DFT results

HSE03+SOC run on SnPt3S8, V_S[0] defect (site 2 of 4) in a sheet, 36-atom supercell finished: EA = 5.14 eV
GGA-PBEsol run on Zn5SSe3Te (R3m), (11-20) surface, 6.0 Å film finished: EA = 3.74 eV
HSE run on tetragonal AgTlI2 (No. 140), (100) slab, 12.3-Å-thick slab finished: EA = 4.31 eV
N12 run on monoclinic Ga6Te4SeS (No. 8), freestanding sheet, 2 monolayers (remark: doubtful) finished: EA = 3.63 eV
HSE12s run on monoclinic Rb2ZnAsH (No. 11), (010) slab, 8.4-Å-thick slab finished: EA = 1.20 eV
TM run on tetragonal Cs3H2F (No. 139), (110) slab, 12.2-Å-thick slab finished: EA = 0.77 eV
r²SCAN run on monoclinic Pb4SnSe4Te (No. 8), (010) slab, 8.7-Å-thick slab finished: EA = 3.47 eV
HSE12s run on Ag2AlBO4 (I-4), (100) surface, 7.2 Å film finished: EA = 3.86 eV
HSE run on monoclinic Cd3Hg2Se2Te3 (No. 8), (010) slab, 4.5-Å-thick slab finished: EA = 3.52 eV
GGA-PBEsol run on In2Ga3P2Sb3 (Cm), (010) surface, 4.2 Å film finished: EA = 3.72 eV
r²SCAN run on rhombohedral InGa4AsSb4 (No. 160), (11-20) slab, 6.5-Å-thick slab finished: EA = 4.54 eV
PBE0@PBE run on monoclinic GaTe (No. 12), freestanding sheet, 1-layer-thick film finished: EA = 2.88 eV